a-Hf19.6La11.1Sc7.7O49.9N11.7 / r²SCAN+rVV10 (remark: a learned potential made the glass) / harmonic heat capacity (500 K) 0.356 J/(g K) / harmonic heat capacity (600 K) 0.366 J/(g K)
amorphous B70Al30 oxynitride with 32% N / r²SCAN+rVV10 (remark: a learned potential made the glass) / harmonic heat capacity (500 K) 1.17 J/(g K) / harmonic heat capacity (600 K) 1.27 J/(g K)
amorphous Ta50Ti35Bi15 oxide / r²SCAN+rVV10 (remark: a learned potential made the glass) / harmonic heat capacity (100 K) 0.145 J/(g K) / harmonic heat capacity (150 K) 0.215 J/(g K) / harmonic heat capacity (200 K) 0.269 J/(g K) / harmonic heat capacity (250 K) 0.310 J/(g K) / harmonic heat capacity (300 K) 0.340 J/(g K) / harmonic heat capacity (400 K) 0.380 J/(g K)
a-Nb19.1Ta9.4O71.4 / r²SCAN+rVV10 (remark: a learned potential made the glass) / harmonic heat capacity (100 K) 0.168 J/(g K) / harmonic heat capacity (150 K) 0.250 J/(g K) / harmonic heat capacity (200 K) 0.314 J/(g K) / harmonic heat capacity (250 K) 0.362 J/(g K) / harmonic heat capacity (300 K) 0.398 J/(g K) / harmonic heat capacity (400 K) 0.446 J/(g K)
amorphous Ta50Hf28Al22 oxide / r²SCAN+rVV10 (remark: a learned potential made the glass) / harmonic heat capacity (100 K) 0.128 J/(g K) / harmonic heat capacity (150 K) 0.192 J/(g K) / harmonic heat capacity (200 K) 0.244 J/(g K) / harmonic heat capacity (250 K) 0.284 J/(g K) / harmonic heat capacity (300 K) 0.314 J/(g K) / harmonic heat capacity (400 K) 0.354 J/(g K)
amorphous In38Sn36Zn26 oxide / r²SCAN+rVV10 (remark: a learned potential made the glass) / harmonic heat capacity (500 K) 0.449 J/(g K) / harmonic heat capacity (600 K) 0.463 J/(g K)
a-Ta16Hf14.7O69.3 / r²SCAN+rVV10 (remark: a learned potential made the glass) / harmonic heat capacity (100 K) 0.121 J/(g K) / harmonic heat capacity (150 K) 0.178 J/(g K) / harmonic heat capacity (200 K) 0.222 J/(g K) / harmonic heat capacity (250 K) 0.255 J/(g K) / harmonic heat capacity (300 K) 0.281 J/(g K) / harmonic heat capacity (400 K) 0.314 J/(g K)
a-Ge5Si2S3 / r²SCAN+rVV10 (remark: a learned potential made the glass) / harmonic heat capacity (100 K) 0.249 J/(g K) / harmonic heat capacity (150 K) 0.330 J/(g K) / harmonic heat capacity (200 K) 0.379 J/(g K) / harmonic heat capacity (250 K) 0.409 J/(g K) / harmonic heat capacity (300 K) 0.429 J/(g K) / harmonic heat capacity (400 K) 0.451 J/(g K)
amorphous germanium-antimony-tellurium-selenium (39 at.% Ge, 19 at.% Sb, 22 at.% Te and 20 at.% Se) / r²SCAN+rVV10 (remark: a learned potential made the glass) / harmonic heat capacity (100 K) 0.196 J/(g K) / harmonic heat capacity (150 K) 0.227 J/(g K) / harmonic heat capacity (200 K) 0.241 J/(g K) / harmonic heat capacity (250 K) 0.248 J/(g K) / harmonic heat capacity (300 K) 0.252 J/(g K) / harmonic heat capacity (400 K) 0.256 J/(g K)
a-Si30Zr3.3O66.7 / r²SCAN+rVV10 (remark: a learned potential made the glass; the cells have voids) / harmonic heat capacity (500 K) 0.890 J/(g K) / harmonic heat capacity (600 K) 0.948 J/(g K)
amorphous Si66Na34 oxide / r²SCAN+rVV10 (remark: a learned potential made the glass) / harmonic heat capacity (100 K) 0.337 J/(g K) / harmonic heat capacity (150 K) 0.496 J/(g K) / harmonic heat capacity (200 K) 0.620 J/(g K) / harmonic heat capacity (250 K) 0.720 J/(g K) / harmonic heat capacity (300 K) 0.802 J/(g K) / harmonic heat capacity (400 K) 0.925 J/(g K)
amorphous germanium-antimony-selenium (7 at.% Ge, 12 at.% Sb and 81 at.% Se) / r²SCAN+rVV10 (remark: a learned potential made the glass) / harmonic heat capacity (100 K) 0.217 J/(g K) / harmonic heat capacity (150 K) 0.253 J/(g K) / harmonic heat capacity (200 K) 0.270 J/(g K) / harmonic heat capacity (250 K) 0.279 J/(g K) / harmonic heat capacity (300 K) 0.285 J/(g K) / harmonic heat capacity (400 K) 0.290 J/(g K)